{"formula": "Ga1 In1 O4 Zn1", "sg": "P2/m", "case": "S_O, Ga and Zn ordered in rows, charge +3, spin 1/2, on the O site with 3 In and 1 Zn at a mean 2.12 Å, about C1 symmetry, nucleus: S with 1 O at 1.63 Å, 1 Zn at 2.37 Å and 1 In at 2.49 Å, part of the defect and with the most spin", "xc": "PBEsol on HSE06 geometries", "remark": "this charge is never the stable one", "quadrupole coupling eQVzz/h of ³³S [MHz]": 42.3, "net spin on the atom (in its Voronoi cell) [electrons]": 0.442}
{"formula": "zinc-blende InP", "sg": "F-43m", "case": "Cl_P, q = +2, n_def = 1 × 10²⁰ cm⁻³, no scattering by free carriers", "xc": "HSE06 (partly with r2SCAN force constants) + T-matrix and Boltzmann transport", "remark": "the same calculation in r2SCAN missed its lab check on dopants that give free carriers; the defect's scattering is probably a little low", "lattice thermal conductivity at 300 K (with only the defect's force-constant change) [W/(m K)]": 20.5}
{"formula": "non-crystalline Ga2O3", "case": "O atom (bonded to 3 Ga at 1.87 to 1.88 Å), defect-free quenched configuration #2", "xc": "LAK on r2SCAN geometries", "remark": "such values missed their lab check; a learned potential made the glass", "quadrupole coupling C_Q of ¹⁷O [MHz]": 5.42}
{"formula": "Ge (Fd-3m) with In on 1.56% of the Ge sites (6.8×10²⁰ cm⁻³)", "case": "periodic array of neutral dopants, at the undoped r2SCAN lattice, no spin-orbit coupling, conduction band edge taken at L", "xc": "TASK on r2SCAN geometries", "remark": "the same calculation in HSE06 missed its lab check", "rise of the absorption edge (undoped host with as many holes in jellium) [eV]": 0.678, "optical effective mass (undoped host with as many holes in jellium) [m_e]": 0.268, "unscreened plasma energy (undoped host with as many holes in jellium) [eV]": 1.87}
{"formula": "O segregant at the Ta-terminated Mo(110)/WC-type TaN(0001) coincidence interface", "case": "one solute per 1.05 nm² of interface, lattice-matched at 15:14 surface cells with a 0.4° twist, mismatch strain of 1.4% and -0.7% taken up by TaN", "xc": "DFT-PBEsol", "remark": "not checked against measurements; an idealized interface, with no sites tried inside the TaN", "segregation energy from an interstitial site in bulk Mo (negative if bound) (most stable site) [eV]": -2.42}
{"formula": "Ca-Ge co-doped wurtzite GaN with 8.33% Ca and 8.33% Ge on the cation sites", "case": "0 GPa, Ga40Ca4Ge4N48 quasirandom supercell, single configuration", "xc": "DFT (LDA)", "remark": "the same calculation in r2SCAN+rVV10 missed its lab check", "optical permittivity perpendicular to c": 5.84, "optical permittivity along c": 6.01}
{"formula": "abstraction reaction Pt(CH3)2(CO)2 + H → Pt(CH2)(CH3)(CO)2 + H2 in the gas phase", "xc": "ωB97M-V//ωB97X-D3(BJ)", "remark": "this method missed its lab check on transition metals' reaction enthalpies", "reaction enthalpy at 298 K [kJ/mol]": -22.4, "Gibbs energy of reaction at 100 °C and 1 bar [kJ/mol]": -28.4, "Gibbs energy of reaction at 200 °C and 1 bar [kJ/mol]": -30.5, "Gibbs energy of reaction at 300 °C and 1 bar [kJ/mol]": -32.8, "Gibbs energy of reaction at 400 °C and 1 bar [kJ/mol]": -35.2}
{"formula": "grain boundary diffusion of O along the Σ3(112)[1-10] symmetric tilt boundary of fcc Al", "xc": "DFT-r2SCAN", "remark": "this method missed its lab check", "segregation energy from its most stable site in bulk Al (negative if bound) [eV]": -0.23}
{"formula": "(2×1)-reconstructed Si(100) surface with each dimer atom capped by one H", "case": "Cl atom (bonded to Ga; one of 3 alike) of intact adsorbed GaCl3, areal coverage of 0.85 per square nanometer", "xc": "PBEsol ΔSCF on r2SCAN+rVV10 geometries", "remark": "its lab check passed, but had no case like this; at best metastable, as a reacted form is lower", "core-level Cl 2p3/2 binding energy (from the vacuum level of the adsorbate-free surface, calibrated to one measured line) [eV]": 203.78}
{"formula": "NaCl-type Al0.67Sc0.33N with 8.33% Mg and 8.33% Ti substitution on the cation sublattice", "case": "0 GPa, Al24Sc16Ti4Mg4N48 quasirandom supercell, single configuration", "xc": "HSE06 on r2SCAN+rVV10 geometries", "remark": "the same calculation in r2SCAN+rVV10 missed its lab check", "energy relative to the wurtzite phase [meV per formula unit]": 18.0}
{"formula": "Re", "sg": "P63/mmc", "case": "Si migration by the vacancy mechanism, on Re's site, paired with a vacancy of Re", "xc": "DFT-r2SCAN", "remark": "not checked against measurements", "migration barrier (in all three dimensions) [eV]": 1.57, "top of the highest hop in which the guest moves (above the lowest guest-vacancy pair) [eV]": 1.00, "solute-vacancy binding energy (positive if they attract) [eV]": 0.30}
{"formula": "aqueous reaction Si(CH3)3-CH3 + H2O (Si–C cleavage, low-k organosilicate cluster model)", "case": "3 further explicit waters, in pure water, dissociative path", "xc": "ωB97M-V/C-PCM//B3LYP-D4", "remark": "this method missed its lab check", "Gibbs energy barrier at 25 °C (largest rise from the reactants or any minimum reached first) [kJ/mol]": 232.7, "log10 of the Eyring rate per bond in s⁻¹ (25 °C, in pure water)": -28.0}
{"formula": "an isolated pair of neutral Kr and Rb atoms", "case": "lowest electronic state found, spin-unrestricted", "xc": "scalar-relativistic r2SCAN", "expectation value of S² (2.2 Å apart)": 0.75, "expectation value of S² (2.4 Å apart)": 0.75, "expectation value of S² (2.6 Å apart)": 0.75, "expectation value of S² (2.8 Å apart)": 0.75, "expectation value of S² (3 Å apart)": 0.75, "expectation value of S² (3.25 Å apart)": 0.75}
{"formula": "gas-phase reaction HCHO → CO + H2", "xc": "PBE0-D3(BJ)", "magnitude of the transition state's imaginary frequency [cm-1]": 1905, "shortest C-H distance in the transition state (breaking bond) [Å]": 1.100, "longest C-H distance in the transition state (breaking bond) [Å]": 1.650, "H-H distance in the transition state (forming bond) [Å]": 1.277}
{"formula": "bare Cu(111)", "case": "reaction [C4H9S]* + RuCp2 → C5H5* + [C4H9S]Ru(C5H5) (RuCp2 = bis(cyclopentadienyl)ruthenium) at a full inhibitor layer of butanethiol (bound by BuSH → C4H9S* + ½ H2; 6.1 per nm²), 1.48 nm² cell, gas at 10 Pa", "xc": "transition-state theory on rev-vdW-DF2//r2SCAN+rVV10", "remark": "not checked against measurements; a surface atom is drawn up, over an unknown barrier; an inhibitor lifts off the surface, over an unknown barrier; from a constrained structure, not a true saddle; its electronic state is in doubt; with estimated vibrations", "log10 of the rate constant of the reaction from the adsorbed state in s⁻¹ (250 °C)": -36.9}
{"formula": "Mo_4 adsorbed on Cl-covered α-cristobalite SiO2(101) (4.9 Cl/nm²)", "case": "lowest-energy geometry found, no chemical reaction with the support", "xc": "rev-vdW-DF2", "remark": "the same calculation in r2SCAN+rVV10 missed its lab check; a much lower form may have been missed; rests on an intact structure that is metastable against reacting with the surface; a cluster changed between flat and heaped in this method; the flat form may be barely stable, or a saddle", "binding energy per atom against isolated adatoms (positive if bound) [eV]": 3.12, "energy to detach one atom as an isolated adatom [eV]": 5.45, "energy per atom relative to the bulk metal [eV]": 3.40, "binding energy per atom against free atoms (positive if bound) [eV]": 3.35, "energy to split into adsorbed clusters of 2 and 2 atoms [eV]": 3.86}